Within HSE06 ΔSCF on r2SCAN+rVV10 geometries, a C atom (in C5H7O2; bonded to H and 2 C) of reacted acetylacetone (enol) (split into C5H7O2 (on Hf) and H (on O)) on hydroxylated m-HfO$_2$(-111) slab with 2.3 singly coordinated and 2.3 bridge-bonded OH groups per nm² of surface (adsorbate coverage of 0.76 per nm²) (remark: not checked against measurements; other products may be lower) is found to have a C 1s core-level shift with respect to the C bound to H and 2 C atoms in gaseous Hacac of -0.62 eV.
Within RPBE//rev-vdW-DF2, CH$_2$CHCCH* on Al/Co-terminated CoAl(110) (remark: the same calculation in rev-vdW-DF2 missed its lab check on binding energies) is found to have a harmonic Gibbs free energy of adsorption at 10 Pa and 200 °C of -0.39 eV, a harmonic Gibbs free energy of adsorption at 10 Pa and 300 °C of -0.08 eV and a harmonic Gibbs free energy of adsorption at 10 Pa and 400 °C of 0.22 eV.
the gas-phase dissociative ionization e⁻ + BH2Et → BHEt + H⁺ + 2 e⁻ was studied in B2GP-PLYP-D3(BJ)//ωB97X-D3(BJ) (remark: not checked against measurements), where its minimum energy thermochemically required for the reaction at 0 K equals 17.93 eV.
Within r2SCAN, an O atom (bonded to 2 In and 1 Zn; 3.64 Å from the defect) at interstitial H (charge +1; as a hydroxyl; nearest metals Zn at 2.4 Å, Zn at 2.6 Å, In at 2.7 Å, Ga at 3.0 Å and In at 3.0 Å) in a-InGaZnO$_4$ cooled at a rate of 270 × 10¹² K/s (remark: such values missed their lab check; a learned potential made the glass; includes a lasting rearrangement of the glass) is found to have an oxygen-17 quadrupolar coupling C_Q of 5.64 MHz and an asymmetry η$_Q$ of the quadrupole coupling tensor of 0.64.